{"formula": "calcium platinum silicide CaPt3Si", "sg": "I4mm", "case": "(100) surface plane, 8.0 Å slab", "xc": "hybrid DFT (HSE06)", "remark": "doubtful", "density of states within about 0.2 eV of the Fermi energy [states/eV per atom]": 0.323}
{"formula": "Mg3HfZr12", "sg": "P4/mmm", "case": "neutral Zr vacancy (site 2 of 5), 32-atom cell, from the pure elements", "xc": "optB88-vdW", "remark": "doubtful: it includes the strain energy of another functional's geometry", "formation energy E_f [eV]": 2.17}
{"formula": "ordered W0.625Mo0.375", "sg": "R32", "case": "(10-10) surface plane, 6.1 Å slab", "xc": "DFT (r2SCAN)", "mean distance to the closest neighbouring atom [Å]": 2.584, "geometric slab thickness excluding atomic radii [Å]": 4.644, "shortest interatomic distance [Å]": 2.535}
{"formula": "AsB3N2", "sg": "I-4m2", "case": "(100) surface plane, 8.5 Å slab", "xc": "LAK", "remark": "doubtful", "work function φ [eV]": 3.81}
{"formula": "intermetallic Ru5Rh", "sg": "R32", "case": "(10-10) surface plane, 4.0 Å slab", "xc": "r2SCAN+D3(BJ)", "density of states within about 0.2 eV of the Fermi energy [states/eV per atom]": 1.469}
{"formula": "intermetallic TiAu2", "sg": "I4/mmm", "case": "(101) surface plane, 9.5 Å slab", "xc": "r2SCAN+D3(BJ)-ATM", "γ_surf [J/m2]": 2.17}
{"formula": "titanium tantalum silicide TiTaSi", "sg": "I4/mmm", "xc": "DFT-PBEsol", "volume [Å³/atom]": 16.2}
{"formula": "barium indium telluride BaIn2Te4", "sg": "P4/nbm", "case": "(101) surface plane, 8.1 Å slab", "xc": "vdW-DF3-opt2", "electron affinity (EA) [eV]": 4.21}